Q: What does HSE06+D3 give for trigonal HfP2O6ClF [P3m1]?
A: The directionally averaged hole effective mass (harmonic mean) is 2.540 m_e.

Q: What does DFT-r2SCAN give for Hf replacing Ti (next to 12 Mo and 2 Ti) in orthorhombic Ti3Mo13 [Amm2] (1 of 6 replaced)?
A: The average DOS within approximately ±0.4 eV of the Fermi level is 0.603 states/eV per atom.